Computed values

amorphous HfO2 with 6.7 F per nm², C atom (bonded to 3 H and Al; C-Al 1.94 Å) of intact adsorbed AlMe3, coverage 0.84 per nm²
functional: r2SCAN ΔSCF on r2SCAN+rVV10 geometries
remark: its lab check passed, but had no case like this; one small patch, and a learned potential made the glass; the surface is metastable, as it has a lower form
C 1s core-level binding energy (CLBE, from the surface's pre-adsorption vacuum level, aligned to one measured peak): 288.29 eV

bare TiN(100), C atom (in CH3; bonded to 3 H, and to Ti of the surface) of the adsorbed product of the step GaMe3 → GaMe2* + Me*, coverage 0.86 per nm²
functional: PBEsol ΔSCF on r2SCAN+rVV10 geometries
remark: its lab check passed, but had no case like this; the program warned about the relaxation's electronic state; the product may have lower forms
C 1s BE (vs. E_F, one-point calibration to experiment): 283.07 eV

pristine Al(111), C atom (in C3H9Pt; bonded to 3 H and Pt; C-Pt 2.20 Å) of reacted Pt(MeCp)Me3 (split into C3H9Pt (on Al) and C6H7 (on Al)), at a coverage of 0.91/nm²
functional: PBEsol ΔSCF on r2SCAN+rVV10 geometries
remark: its lab check passed, but had no case like this; other products may be lower
C 1s BE (vs. E_F, one-point calibration to experiment): 283.95 eV

pristine Ta(110), C atom (bonded to 3 H and Si; one of 2 alike) of intact adsorbed SiMe2(NMe2)2, at a coverage of 0.81/nm²
functional: PBEsol ΔSCF on r2SCAN+rVV10 geometries
remark: its lab check passed, but had no case like this; at best metastable, as a reacted form is lower
C 1s BE (vs. E_F, one-point calibration to experiment): 284.66 eV

α-cristobalite SiO2(101) with 4.9 single silanols per nm², C atom (in a molecule with no bond to the surface; bonded to H, 2 C and Ir; C-C 1.43 Å, C-Ir 2.27 Å; one of 4 alike) of intact adsorbed (1,5-cyclooctadiene)(ethylcyclopentadienyl)iridium, coverage 0.61 per nm²
functional: r2SCAN ΔSCF on r2SCAN+rVV10 geometries
remark: its lab check passed, but had no case like this
C 1s core-level binding energy (CLBE, from the surface's pre-adsorption vacuum level, aligned to one measured peak): 290.11 eV

OH- and NH-covered beta-phase Si3N4(0001) (6.0 and 6.0 per nm², respectively), C atom (bonded to 3 H and C; 1.8 Å above the adsorbate-free surface's top heavy atom; one of 2 alike) of intact adsorbed GaEt3, at a coverage of 0.67/nm²
functional: PBEsol ΔSCF on r2SCAN+rVV10 geometries
remark: its lab check passed, but had no case like this; the surface is metastable, as it has a lower form
C 1s core-level binding energy (CLBE, from the surface's pre-adsorption vacuum level, aligned to one measured peak): 289.52 eV

pristine W(110), C atom (bonded to H and 2 C; one of 2 alike) of intact adsorbed MgCp2, at a coverage of 0.88/nm²
functional: PBEsol ΔSCF on r2SCAN+rVV10 geometries
remark: its lab check passed, but had no case like this; partly dissociated, with a bond stretched by over 18%
C 1s BE (vs. E_F, one-point calibration to experiment): 284.37 eV

hydroxylated (0001) surface of α-Al2O3 with a bridging OH density of 15.3 nm⁻², C atom (in a molecule with no bond to the surface; bonded to 2 O and C) of intact adsorbed EtCOOH, at a coverage of 0.73/nm²
functional: r2SCAN ΔSCF on r2SCAN+rVV10 geometries
remark: less sure, as electrons probably drifted into a level that the hole pulls down
C 1s core-level binding energy (CLBE, from the surface's pre-adsorption vacuum level, aligned to one measured peak): 293.48 eV

bare Ru(0001), C atom (in C14H18Ru; bonded to 3 H and C; one of 2 alike) of reacted Ru(EtCp)2 (rearranged), coverage 0.99 per nm²
functional: RPBE ΔSCF on r2SCAN+rVV10 geometries
remark: its lab check passed, but had no case like this; other products may be lower; the hole is probably overscreened in this small cell; a charge-transfer final state, so the main line may lie higher
C 1s BE (vs. E_F, one-point calibration to experiment): 285.47 eV

pristine Cu(111), C atom (bonded to 3 H and C; one of 2 alike) of intact adsorbed AlMe2(OiPr), at a coverage of 0.67/nm²
functional: PBEsol ΔSCF on r2SCAN+rVV10 geometries
remark: its lab check passed, but had no case like this
C 1s BE (vs. E_F, one-point calibration to experiment): 284.27 eV

bare cubic TaN(100), distorted, C atom (bonded to 2 O and C, and to Ta of the surface) of intact adsorbed CF3COOH, coverage 0.65 per nm²
functional: PBEsol ΔSCF on r2SCAN+rVV10 geometries
remark: its lab check passed, but had no case like this; the thin slab distorts; the surface is metastable, as it has a lower form; the slab is probably too thin, so it may be 0.4 eV off
C 1s BE (vs. E_F, one-point calibration to experiment): 286.89 eV

hydroxylated m-ZrO2(-111) at a bridging OH coverage of 4.5 nm⁻², C atom (bonded to 3 H and O) of intact adsorbed SiMe3(OMe), at a coverage of 0.75/nm²
functional: PBEsol ΔSCF on r2SCAN+rVV10 geometries
remark: its lab check passed, but had no case like this; a bond of the surface opens
C 1s core-level binding energy (CLBE, from the surface's pre-adsorption vacuum level, aligned to one measured peak): 291.07 eV